Relaxed structures from a DFT study of interstitial Hf at the Lomer edge dislocation in Si (Fd-3m)

They can include metastable forms and reference structures, such as a clean host or a free molecule. Learned potentials proposed many of the starting structures, and made any amorphous part.

The defect in the dipole's cell (HfSi560, charge +2), relaxed in r2SCAN with forces of up to 0.16 eV/Å left:
561
Lattice="19.118 -19.3038 -1.9265 19.1181 19.3038 1.9234 0 0 15.3992" pbc="T T T"
Si 21.309 -15.766 0.027
Si 15.914 -11.654 -0.001
Si 19.659 -11.686 0.004
Si 23.487 -11.702 0.002
Si 12.153 -11.561 -0.005
Si 25.464 -10.355 -0.002
Si 10.214 -10.296 -0.003
Si 14.062 -10.277 -0.004
Si 17.797 -10.288 0
Si 21.577 -10.304 -0.001
Si 8.258 -6.466 -0.002
Si 12.103 -6.457 -0.003
Si 15.819 -6.292 -0.003
Si 19.526 -6.176 -0.003
Si 23.391 -6.155 -0.003
Si 27.322 -6.058 -0.004
Si 31.202 -6.105 -0.004
Si 10.177 -5.227 -0.002
Si 6.47 -5.012 -0.002
Si 13.887 -5.009 -0.003
Si 17.573 -4.8 -0.003
Si 21.392 -4.793 -0.003
Si 33.239 -4.83 -0.003
Si 25.28 -4.737 -0.004
Si 29.269 -4.61 -0.004
Si 8.979 -1.235 -0.002
Si 11.366 -1.231 -0.002
Si 34.422 -1.005 -0.002
Si 31.921 -0.907 -0.004
Si 5.371 -0.762 0
Si 14.979 -0.757 -0.003
Si 18.862 -0.701 -0.003
Si 22.749 -0.665 -0.004
Si 1.512 -0.565 0.001
Si 26.709 -0.56 -0.004
Si 19.332 -17.121 0.069
Si 17.556 -15.669 0.084
Si 18.848 -18.551 1.918
Si 23.437 -13.09 1.936
Si 15.846 -12.961 1.926
Si 10.2 -9.011 1.92
Si 14.051 -8.992 1.921
Si 17.786 -8.956 1.925
Si 29.293 -8.957 1.926
Si 21.56 -8.923 1.926
Si 25.447 -8.929 1.925
Si 8.264 -7.745 1.921
Si 12.123 -7.734 1.92
Si 15.892 -7.602 1.922
Si 19.63 -7.538 1.923
Si 23.477 -7.549 1.924
Si 27.37 -7.494 1.927
Si 10.165 -3.981 1.922
Si 6.547 -3.709 1.924
Si 13.789 -3.707 1.92
Si 17.383 -3.446 1.921
Si 21.213 -3.425 1.921
Si 25.151 -3.345 1.923
Si 29.231 -3.183 1.949
Si 8.475 -2.463 1.925
Si 11.86 -2.47 1.92
Si 4.936 -2.085 1.929
Si 15.393 -2.089 1.921
Si 19.197 -2.044 1.922
Si 23.058 -2.017 1.923
Si 27.042 -1.91 1.93
Si 7.951 1.903 1.925
Si 12.46 1.896 1.923
Si 16.469 2.022 1.922
Si 20.34 2.055 1.921
Si 24.152 2.095 1.919
Si 27.711 2.445 1.894
Si 31.114 2.413 1.909
Si 10.209 3.11 1.923
Si 14.36 3.339 1.923
Si 6.084 3.375 1.927
Si 18.316 3.433 1.922
Si 22.156 3.457 1.921
Si 33.053 3.645 1.863
Si 25.773 3.698 1.907
Si 29.416 3.947 1.901
Si 8.261 7.48 1.924
Si 12.131 7.465 1.923
Si 16.044 7.555 1.923
Si 19.894 7.556 1.922
Si 23.629 7.624 1.92
Si 27.403 7.742 1.918
Si 10.194 8.909 1.923
Si 14.057 8.908 1.922
Si 17.961 8.94 1.923
Si 21.731 8.986 1.922
Si 25.472 9.009 1.92
Si 23.65 13.017 1.922
Si 16.015 13.07 1.924
Si 19.941 13.12 1.923
Si 17.991 14.413 1.924
Si 21.877 14.509 1.923
Hf 18.076 17.592 1.925
Si 17.666 -14.361 1.994
Si 21.447 -14.427 1.956
Si 19.603 -13.015 1.953
Si 33.292 -3.539 2.001
Si 35.22 -2.086 2.025
Si 31.445 -2.044 2.002
Si 3.982 2.076 1.953
Si 34.823 2.168 1.976
Si 19.211 -17.213 3.85
Si 12.155 -11.576 3.829
Si 10.217 -10.306 3.836
Si 14.05 -10.273 3.847
Si 17.789 -10.29 3.849
Si 8.267 -6.472 3.848
Si 12.105 -6.459 3.845
Si 15.819 -6.29 3.846
Si 19.527 -6.173 3.847
Si 23.396 -6.149 3.847
Si 10.181 -5.228 3.846
Si 6.48 -5.017 3.848
Si 13.887 -5.008 3.846
Si 17.573 -4.799 3.846
Si 21.394 -4.791 3.847
Si 8.996 -1.236 3.849
Si 11.378 -1.236 3.847
Si 14.98 -0.757 3.847
Si 18.859 -0.701 3.847
Si 22.738 -0.662 3.847
Si 35.886 -0.67 3.842
Si 31.97 -0.569 3.828
Si 26.684 -0.546 3.849
Si 12.845 0.547 3.847
Si 7.543 0.554 3.848
Si 16.794 0.671 3.847
Si 20.675 0.713 3.847
Si 24.552 0.765 3.848
Si 34.128 0.793 3.829
Si 28.154 1.237 3.844
Si 30.536 1.233 3.849
Si 10.204 4.567 3.85
Si 14.232 4.733 3.848
Si 18.133 4.802 3.846
Si 21.957 4.813 3.845
Si 25.65 5.008 3.833
Si 33.084 4.977 3.807
Si 29.363 5.21 3.826
Si 12.167 6.022 3.849
Si 16.126 6.156 3.848
Si 19.999 6.189 3.846
Si 23.714 6.302 3.839
Si 31.289 6.437 3.823
Si 27.436 6.454 3.834
Si 17.949 10.331 3.847
Si 21.72 10.328 3.844
Si 25.457 10.3 3.843
Si 19.859 11.743 3.844
Si 23.606 11.692 3.843
Si 18.109 15.832 3.84
Si 22.027 15.894 3.827
Si 17.417 -15.795 3.853
Si 21.236 -15.832 3.851
Si 15.897 -11.65 3.851
Si 19.662 -11.671 3.871
Si 23.488 -11.698 3.858
Si 25.465 -10.353 3.854
Si 21.581 -10.295 3.859
Si 27.328 -6.058 3.859
Si 31.214 -6.111 3.876
Si 33.268 -4.861 3.925
Si 25.287 -4.734 3.85
Si 29.277 -4.618 3.874
Si 5.403 -0.754 3.85
Si 1.556 -0.628 3.875
Si 3.626 0.713 3.865
Si 6.191 4.764 3.857
Si 8.251 6.04 3.851
Si 14.036 10.331 3.854
Si 16.012 11.69 3.858
Si 12.104 11.774 3.858
Si 20.243 17.384 3.871
Si 18.854 -18.565 5.772
Si 21.41 -14.462 5.772
Si 17.601 -14.443 5.772
Si 19.554 -13.065 5.772
Si 23.412 -13.111 5.771
Si 15.836 -12.967 5.772
Si 10.209 -9.029 5.771
Si 14.044 -8.99 5.771
Si 17.78 -8.954 5.772
Si 29.298 -8.958 5.783
Si 21.569 -8.905 5.772
Si 25.453 -8.923 5.776
Si 8.273 -7.756 5.771
Si 12.119 -7.733 5.771
Si 15.887 -7.601 5.771
Si 19.628 -7.536 5.772
Si 23.485 -7.539 5.773
Si 27.376 -7.493 5.781
Si 10.189 -3.985 5.772
Si 6.58 -3.716 5.773
Si 13.802 -3.709 5.771
Si 17.39 -3.445 5.771
Si 21.221 -3.422 5.771
Si 33.446 -3.369 5.776
Si 25.169 -3.335 5.772
Si 29.309 -3.12 5.773
Si 8.501 -2.47 5.773
Si 11.877 -2.47 5.772
Si 4.985 -2.089 5.775
Si 15.402 -2.088 5.771
Si 19.203 -2.043 5.772
Si 23.066 -2.012 5.772
Si 35.55 -2.025 5.776
Si 27.067 -1.894 5.774
Si 31.573 -1.903 5.771
Si 7.943 1.902 5.774
Si 12.456 1.895 5.772
Si 16.464 2.022 5.772
Si 3.959 2.059 5.785
Si 20.327 2.056 5.771
Si 24.128 2.1 5.771
Si 34.554 2.123 5.77
Si 27.65 2.477 5.767
Si 31.035 2.472 5.772
Si 10.202 3.107 5.773
Si 14.356 3.337 5.772
Si 6.061 3.364 5.778
Si 18.308 3.434 5.772
Si 22.139 3.46 5.772
Si 25.726 3.723 5.77
Si 32.948 3.73 5.767
Si 29.342 3.987 5.768
Si 8.262 7.482 5.777
Si 12.132 7.464 5.777
Si 16.047 7.556 5.774
Si 19.896 7.557 5.77
Si 23.631 7.62 5.765
Si 27.403 7.736 5.761
Si 10.196 8.909 5.779
Si 14.058 8.907 5.78
Si 17.965 8.943 5.773
Si 21.735 8.985 5.767
Si 25.475 9.007 5.765
Si 23.658 13.017 5.76
Si 16.078 13.089 5.785
Si 19.953 13.133 5.753
Si 18.052 14.498 5.814
Si 21.895 14.521 5.763
Si 19.211 -17.213 7.694
Si 17.417 -15.795 7.691
Si 21.235 -15.833 7.692
Si 19.661 -11.672 7.672
Si 23.485 -11.701 7.685
Si 12.153 -11.575 7.715
Si 15.896 -11.65 7.694
Si 25.462 -10.36 7.691
Si 10.216 -10.304 7.708
Si 14.049 -10.272 7.696
Si 17.788 -10.289 7.695
Si 21.579 -10.297 7.684
Si 8.276 -6.475 7.695
Si 12.112 -6.461 7.698
Si 15.823 -6.291 7.697
Si 19.532 -6.172 7.696
Si 23.404 -6.145 7.697
Si 31.263 -6.059 7.696
Si 27.351 -6.037 7.696
Si 10.19 -5.23 7.698
Si 6.492 -5.021 7.696
Si 13.893 -5.009 7.697
Si 17.578 -4.799 7.696
Si 21.4 -4.79 7.696
Si 33.328 -4.764 7.696
Si 25.297 -4.729 7.697
Si 29.314 -4.581 7.696
Si 9.001 -1.237 7.697
Si 11.383 -1.237 7.698
Si 5.411 -0.753 7.698
Si 14.981 -0.758 7.696
Si 1.547 -0.675 7.699
Si 18.858 -0.702 7.697
Si 22.736 -0.66 7.697
Si 35.911 -0.651 7.696
Si 26.682 -0.542 7.696
Si 31.98 -0.547 7.696
Si 12.846 0.547 7.697
Si 7.547 0.553 7.697
Si 3.615 0.693 7.699
Si 16.794 0.671 7.697
Si 20.672 0.714 7.696
Si 24.548 0.769 7.697
Si 34.112 0.784 7.696
Si 28.143 1.245 7.696
Si 30.525 1.242 7.697
Si 10.199 4.565 7.698
Si 14.23 4.731 7.697
Si 6.181 4.76 7.697
Si 18.13 4.803 7.697
Si 21.95 4.816 7.696
Si 25.628 5.026 7.697
Si 33.038 5.033 7.696
Si 29.336 5.235 7.697
Si 8.242 6.034 7.697
Si 12.164 6.018 7.699
Si 16.124 6.155 7.698
Si 19.995 6.191 7.697
Si 23.697 6.316 7.698
Si 27.412 6.472 7.697
Si 31.252 6.476 7.696
Si 14.054 10.343 7.703
Si 17.965 10.331 7.701
Si 21.726 10.332 7.688
Si 25.462 10.295 7.691
Si 16.041 11.7 7.714
Si 23.613 11.693 7.689
Si 12.11 11.771 7.72
Si 19.868 11.754 7.691
Si 18.291 15.9 7.712
Si 22.112 15.861 7.697
Si 20.314 17.28 7.696
Si 18.848 -18.551 9.627
Si 17.665 -14.361 9.551
Si 21.445 -14.428 9.588
Si 23.435 -13.092 9.607
Si 15.845 -12.961 9.618
Si 19.602 -13.016 9.59
Si 10.201 -9.011 9.626
Si 14.052 -8.992 9.624
Si 17.786 -8.956 9.619
Si 29.296 -8.959 9.608
Si 21.561 -8.923 9.616
Si 25.448 -8.93 9.613
Si 8.265 -7.743 9.625
Si 12.124 -7.734 9.624
Si 15.892 -7.602 9.622
Si 19.631 -7.538 9.619
Si 23.478 -7.549 9.617
Si 27.372 -7.497 9.61
Si 10.188 -3.985 9.623
Si 6.58 -3.716 9.621
Si 13.801 -3.71 9.623
Si 17.39 -3.445 9.621
Si 21.22 -3.423 9.621
Si 33.446 -3.369 9.616
Si 25.17 -3.335 9.62
Si 29.309 -3.121 9.62
Si 8.5 -2.469 9.621
Si 11.877 -2.47 9.623
Si 4.985 -2.089 9.621
Si 15.401 -2.089 9.621
Si 19.203 -2.043 9.621
Si 23.066 -2.013 9.62
Si 35.55 -2.025 9.615
Si 27.067 -1.894 9.619
Si 31.573 -1.903 9.622
Si 7.943 1.902 9.621
Si 12.456 1.894 9.622
Si 16.464 2.022 9.622
Si 3.958 2.058 9.611
Si 20.328 2.056 9.622
Si 24.128 2.101 9.622
Si 34.554 2.124 9.622
Si 27.65 2.477 9.625
Si 31.034 2.472 9.621
Si 10.201 3.105 9.622
Si 14.356 3.337 9.622
Si 6.061 3.364 9.617
Si 18.309 3.434 9.622
Si 22.139 3.461 9.622
Si 25.726 3.723 9.624
Si 32.947 3.731 9.625
Si 29.342 3.987 9.625
Si 8.258 7.474 9.62
Si 12.135 7.463 9.622
Si 16.051 7.555 9.623
Si 19.901 7.556 9.623
Si 23.627 7.629 9.627
Si 27.399 7.741 9.631
Si 10.191 8.896 9.622
Si 14.065 8.907 9.622
Si 17.972 8.939 9.623
Si 21.73 8.998 9.625
Si 25.47 9.015 9.627
Si 23.68 13.001 9.621
Si 16.109 13.126 9.623
Si 19.976 13.117 9.622
Si 18.107 14.497 9.623
Si 21.925 14.498 9.622
Si 19.332 -17.122 11.476
Si 21.308 -15.767 11.517
Si 17.555 -15.669 11.461
Si 15.913 -11.654 11.546
Si 19.659 -11.686 11.539
Si 23.487 -11.703 11.54
Si 12.153 -11.56 11.55
Si 25.464 -10.356 11.541
Si 10.214 -10.295 11.549
Si 14.062 -10.277 11.548
Si 17.797 -10.288 11.544
Si 21.577 -10.304 11.543
Si 12.107 -6.458 11.549
Si 15.821 -6.291 11.548
Si 19.529 -6.175 11.545
Si 23.394 -6.154 11.543
Si 27.326 -6.061 11.532
Si 31.213 -6.111 11.516
Si 10.182 -5.227 11.549
Si 13.889 -5.008 11.549
Si 33.267 -4.861 11.467
Si 17.575 -4.8 11.546
Si 21.395 -4.793 11.545
Si 25.284 -4.738 11.54
Si 29.276 -4.619 11.518
Si 8.996 -1.236 11.546
Si 11.378 -1.236 11.548
Si 5.403 -0.754 11.546
Si 14.98 -0.758 11.546
Si 18.859 -0.702 11.546
Si 22.738 -0.662 11.546
Si 35.886 -0.67 11.549
Si 1.555 -0.629 11.525
Si 26.684 -0.545 11.543
Si 12.845 0.546 11.547
Si 7.543 0.554 11.547
Si 3.625 0.712 11.532
Si 16.794 0.67 11.546
Si 20.674 0.713 11.546
Si 24.552 0.765 11.545
Si 28.154 1.237 11.548
Si 30.536 1.232 11.544
Si 10.203 4.564 11.545
Si 14.233 4.731 11.547
Si 6.188 4.76 11.539
Si 18.135 4.803 11.547
Si 21.958 4.814 11.549
Si 8.248 6.034 11.545
Si 12.167 6.019 11.546
Si 16.128 6.155 11.547
Si 20.001 6.19 11.549
Si 14.052 10.343 11.542
Si 17.963 10.331 11.545
Si 16.039 11.7 11.532
Si 12.109 11.77 11.525
Si 18.291 15.899 11.534
Si 22.112 15.861 11.547
Si 20.314 17.28 11.549
Si 8.264 -6.466 11.55
Si 6.477 -5.012 11.55
Si 31.97 -0.569 11.565
Si 34.128 0.793 11.562
Si 25.648 5.012 11.559
Si 33.083 4.978 11.585
Si 29.361 5.212 11.566
Si 23.712 6.307 11.552
Si 31.288 6.439 11.568
Si 27.434 6.457 11.557
Si 21.721 10.336 11.557
Si 25.457 10.304 11.554
Si 23.608 11.699 11.556
Si 19.864 11.757 11.555
Si 33.293 -3.539 13.391
Si 29.231 -3.184 13.442
Si 35.222 -2.084 13.368
Si 31.445 -2.045 13.391
Si 3.981 2.074 13.446
Si 34.823 2.168 13.416
Si 18.05 14.499 13.433
Si 18.838 -18.272 13.472
Si 17.656 -14.416 13.472
Si 21.442 -14.435 13.472
Si 23.434 -13.093 13.471
Si 15.867 -12.965 13.472
Si 19.586 -13.038 13.471
Si 10.202 -9.011 13.473
Si 14.052 -8.992 13.472
Si 17.788 -8.958 13.471
Si 29.293 -8.957 13.466
Si 21.561 -8.924 13.47
Si 25.447 -8.93 13.468
Si 8.264 -7.744 13.473
Si 12.124 -7.733 13.473
Si 15.894 -7.603 13.472
Si 19.631 -7.538 13.471
Si 23.477 -7.549 13.469
Si 27.369 -7.495 13.466
Si 10.166 -3.98 13.473
Si 6.546 -3.706 13.474
Si 13.79 -3.707 13.473
Si 17.383 -3.446 13.471
Si 21.213 -3.426 13.47
Si 25.15 -3.347 13.467
Si 8.475 -2.462 13.47
Si 11.861 -2.469 13.475
Si 4.937 -2.083 13.469
Si 15.394 -2.089 13.471
Si 19.197 -2.045 13.471
Si 23.058 -2.017 13.469
Si 27.041 -1.911 13.461
Si 7.95 1.902 13.47
Si 12.46 1.895 13.472
Si 16.469 2.022 13.471
Si 20.34 2.055 13.472
Si 24.152 2.096 13.474
Si 27.711 2.447 13.496
Si 31.114 2.415 13.483
Si 10.209 3.108 13.473
Si 14.36 3.337 13.472
Si 6.082 3.373 13.469
Si 18.317 3.433 13.472
Si 22.157 3.458 13.473
Si 33.053 3.646 13.528
Si 25.772 3.7 13.485
Si 29.416 3.949 13.49
Si 8.261 7.479 13.468
Si 12.132 7.464 13.468
Si 16.047 7.556 13.471
Si 19.895 7.558 13.473
Si 23.629 7.625 13.474
Si 27.402 7.744 13.475
Si 10.195 8.908 13.466
Si 14.058 8.907 13.465
Si 17.964 8.944 13.472
Si 21.732 8.988 13.475
Si 25.472 9.011 13.475
Si 23.656 13.021 13.485
Si 16.077 13.089 13.46
Si 19.952 13.134 13.493
Si 21.893 14.524 13.484
Si 12.842 0.546 15.397
Si 7.529 0.562 15.398
Si 16.795 0.67 15.396
Si 20.681 0.711 15.396
Si 3.635 0.768 15.399
Si 24.57 0.759 15.396
Si 35.492 1.042 15.396
Si 30.697 1.126 15.395
Si 28.25 1.169 15.394
Si 10.204 4.567 15.396
Si 14.232 4.732 15.396
Si 6.19 4.763 15.397
Si 18.134 4.802 15.396
Si 21.957 4.813 15.397
Si 25.644 5.017 15.396
Si 33.077 5.023 15.396
Si 29.361 5.222 15.396
Si 8.251 6.04 15.396
Si 12.168 6.023 15.395
Si 16.126 6.156 15.396
Si 19.999 6.189 15.397
Si 23.709 6.307 15.397
Si 27.432 6.459 15.396
Si 31.276 6.463 15.395
Si 14.036 10.331 15.391
Si 17.949 10.332 15.399
Si 21.72 10.329 15.399
Si 25.457 10.301 15.399
Si 16.012 11.691 15.387
Si 19.858 11.744 15.4
Si 23.606 11.693 15.4
Si 12.104 11.773 15.386
Si 18.107 15.83 15.408
Si 22.027 15.896 15.419
Si 20.243 17.385 15.378
